DFT results

Sr2InSn2 (space group P4/mnc, tetragonal) by DFT-r2SCAN → DOS(E_F) (with SOC) 0.25 per eV per atom
Au6Ga2Al (space group C2/m, monoclinic) by DFT-r2SCAN → DOS(E_F) (with SOC) 0.32 per eV per atom
IrCu2Ga8 (space group C2/m, monoclinic) by DFT-r2SCAN → DOS(E_F) (with SOC) 0.29 per eV per atom
Ba2YHfO6 (space group Fm-3m) by DFT-r2SCAN → DOS(E_F) (with SOC) 0.54 per eV per atom
MnFe2Ir (space group P4/mmm, tetragonal) by DFT-r2SCAN → DOS(E_F) (with SOC) 0.47 per eV per atom, SOC-corrected cohesive energy 4.90 eV atom⁻¹
TiTaCrRh (space group P4mm, tetragonal) by DFT-r2SCAN → DOS(E_F) (with SOC) 0.37 per eV per atom, SOC-corrected cohesive energy 5.60 eV atom⁻¹
Ti6AlSb (space group Amm2) by DFT-r2SCAN → DOS(E_F) (with SOC) 0.50 per eV per atom
Sr2Au4Ga3Si (space group P-4m2, tetragonal) by DFT-r2SCAN → DOS(E_F) (with SOC) 0.38 per eV per atom